First-principles data

Q: What does r²SCAN shifted to the HSE06 gap give for RbTlSnF6 in P-31c?
A: The energy at which direct absorption first reaches 1 per micrometre is 5.29 eV, the calculated energy difference ΔE (absorption onset minus band gap) is 0.10 eV, the energy at which direct absorption first reaches 10 per micrometre is 5.43 eV, the direct contribution to the absorption coefficient at 589 nm is 0.00 per μm and the theoretical maximum power conversion efficiency of a 0.5 μm thick solar cell from direct absorption is 0.0 %.

Task: estimate the r²SCAN+rVV10 shifted to the HSE06 gap result for C12H8Cl2N2O4S in P-1.
Answer: energy at which direct absorption first reaches 1 per micrometre 3.26 eV, calculated energy difference ΔE (absorption onset minus band gap) 0.07 eV, energy at which direct absorption first reaches 10 per micrometre 4.21 eV, direct contribution to the absorption coefficient at 589 nm 0.00 per μm and theoretical maximum power conversion efficiency of a 0.5 μm thick solar cell from direct absorption 1.3 %

Task: estimate the r²SCAN+U shifted to the HSE06 gap result for Li3CoGa3O8 in R-3m.
Answer: energy at which direct absorption first reaches 1 per micrometre 3.50 eV, calculated energy difference ΔE (absorption onset minus band gap) 0.27 eV, energy at which direct absorption first reaches 10 per micrometre 3.85 eV, direct contribution to the absorption coefficient at 589 nm 0.00 per μm and theoretical maximum power conversion efficiency of a 0.5 μm thick solar cell from direct absorption 1.4 %

Task: estimate the r²SCAN shifted to the HSE06 gap result for YScO$_{2}$(O$_{2}$) in Cm.
Answer: energy at which direct absorption first reaches 1 per micrometre 5.66 eV, calculated energy difference ΔE (absorption onset minus band gap) 0.21 eV, energy at which direct absorption first reaches 10 per micrometre 6.10 eV, direct contribution to the absorption coefficient at 589 nm 0.00 per μm and theoretical maximum power conversion efficiency of a 0.5 μm thick solar cell from direct absorption 0.0 %

Task: estimate the r²SCAN shifted to the HSE06 gap+SOC result for Na$_{2}$LiIrH$_{6}$ in P$\bar{3}$m1.
Answer: energy at which direct absorption first reaches 1 per micrometre 4.95 eV, calculated energy difference ΔE (absorption onset minus band gap) 0.64 eV, energy at which direct absorption first reaches 10 per micrometre 5.95 eV, direct contribution to the absorption coefficient at 589 nm 0.00 per μm and theoretical maximum power conversion efficiency of a 0.5 μm thick solar cell from direct absorption 0.0 %

Task: estimate the r²SCAN+U shifted to the HSE06 gap result for Ba$_{4}$CoTa$_{10}$O$_{30}$ in Imm2.
Answer: energy at which direct absorption first reaches 1 per micrometre 4.59 eV, calculated energy difference ΔE (absorption onset minus band gap) 0.69 eV, energy at which direct absorption first reaches 10 per micrometre 4.93 eV, direct contribution to the absorption coefficient at 589 nm 0.00 per μm and theoretical maximum power conversion efficiency of a 0.5 μm thick solar cell from direct absorption 0.0 %

Task: estimate the r²SCAN+rVV10 shifted to the HSE06 gap result for K2NaInI4 in P2/m.
Answer: energy at which direct absorption first reaches 1 per micrometre 3.55 eV, calculated energy difference ΔE (absorption onset minus band gap) 0.15 eV, energy at which direct absorption first reaches 10 per micrometre 3.94 eV, direct contribution to the absorption coefficient at 589 nm 0.00 per μm and theoretical maximum power conversion efficiency of a 0.5 μm thick solar cell from direct absorption 1.0 %

Q: What does r²SCAN+U shifted to the HSE06 gap give for CoHfF$_{6}$ in R$\bar{3}$m?
A: The energy at which direct absorption first reaches 1 per micrometre is 7.08 eV, the calculated energy difference ΔE (absorption onset minus band gap) is 1.94 eV, the energy at which direct absorption first reaches 10 per micrometre is 7.16 eV, the direct contribution to the absorption coefficient at 589 nm is 0.00 per μm and the theoretical maximum power conversion efficiency of a 0.5 μm thick solar cell from direct absorption is 0.0 %.

Task: estimate the r²SCAN+U shifted to the HSE06 gap result for NaFePO4 in Pnma.
Answer: energy at which direct absorption first reaches 1 per micrometre 4.28 eV, calculated energy difference ΔE (absorption onset minus band gap) 0.21 eV, energy at which direct absorption first reaches 10 per micrometre 6.43 eV, direct contribution to the absorption coefficient at 589 nm 0.00 per μm and theoretical maximum power conversion efficiency of a 0.5 μm thick solar cell from direct absorption 0.0 %

Q: What does r²SCAN shifted to the HSE06 gap give for BaB$_{2}$Se$_{4}$ in I4/m?
A: The energy at which direct absorption first reaches 1 per micrometre is 3.27 eV, the calculated energy difference ΔE (absorption onset minus band gap) is 0.11 eV, the energy at which direct absorption first reaches 10 per micrometre is 3.68 eV, the direct contribution to the absorption coefficient at 589 nm is 0.00 per μm and the theoretical maximum power conversion efficiency of a 0.5 μm thick solar cell from direct absorption is 2.3 %.

Task: estimate the r²SCAN shifted to the HSE06 gap result for ordered PbZr$_{0.5}$Ti$_{0.5}$O$_{3}$ in I4mm.
Answer: energy at which direct absorption first reaches 1 per micrometre 4.05 eV, calculated energy difference ΔE (absorption onset minus band gap) 0.64 eV, energy at which direct absorption first reaches 10 per micrometre 4.57 eV, direct contribution to the absorption coefficient at 589 nm 0.00 per μm and theoretical maximum power conversion efficiency of a 0.5 μm thick solar cell from direct absorption 0.0 %

Q: What does r²SCAN shifted to the HSE06 gap give for Ca$_{2}$PO$_{3}$N in Pnma?
A: The energy at which direct absorption first reaches 1 per micrometre is 5.74 eV, the calculated energy difference ΔE (absorption onset minus band gap) is 0.26 eV, the energy at which direct absorption first reaches 10 per micrometre is 6.45 eV, the direct contribution to the absorption coefficient at 589 nm is 0.00 per μm and the theoretical maximum power conversion efficiency of a 0.5 μm thick solar cell from direct absorption is 0.0 %.

Task: estimate the r²SCAN shifted to the HSE06 gap result for SrTi$_{4}$(AsO$_{4}$)$_{6}$ in R$\bar{3}$.
Answer: energy at which direct absorption first reaches 1 per micrometre 4.92 eV, calculated energy difference ΔE (absorption onset minus band gap) 0.03 eV, energy at which direct absorption first reaches 10 per micrometre 5.13 eV, direct contribution to the absorption coefficient at 589 nm 0.00 per μm and theoretical maximum power conversion efficiency of a 0.5 μm thick solar cell from direct absorption 0.0 %

Task: estimate the r²SCAN+U+rVV10 shifted to the HSE06 gap result for Ra$_{2}$MnCl$_{6}$ in P2$_{1}$/c.
Answer: energy at which direct absorption first reaches 1 per micrometre 6.09 eV, calculated energy difference ΔE (absorption onset minus band gap) 0.80 eV, energy at which direct absorption first reaches 10 per micrometre 6.70 eV, direct contribution to the absorption coefficient at 589 nm 0.00 per μm and theoretical maximum power conversion efficiency of a 0.5 μm thick solar cell from direct absorption 0.0 %

Task: estimate the r²SCAN+rVV10 shifted to the HSE06 gap result for LuOBr (lutetium oxybromide) in R$\bar{3}$m.
Answer: energy at which direct absorption first reaches 1 per micrometre 5.39 eV, calculated energy difference ΔE (absorption onset minus band gap) 0.33 eV, energy at which direct absorption first reaches 10 per micrometre 6.30 eV, direct contribution to the absorption coefficient at 589 nm 0.00 per μm and theoretical maximum power conversion efficiency of a 0.5 μm thick solar cell from direct absorption 0.0 %

Q: What does r²SCAN shifted to the HSE06 gap give for Tl$_{8}$HfMo$_{6}$O$_{24}$ in C2/m?
A: The energy at which direct absorption first reaches 1 per micrometre is 4.50 eV, the calculated energy difference ΔE (absorption onset minus band gap) is 0.09 eV, the energy at which direct absorption first reaches 10 per micrometre is 4.60 eV, the direct contribution to the absorption coefficient at 589 nm is 0.00 per μm and the theoretical maximum power conversion efficiency of a 0.5 μm thick solar cell from direct absorption is 0.0 %.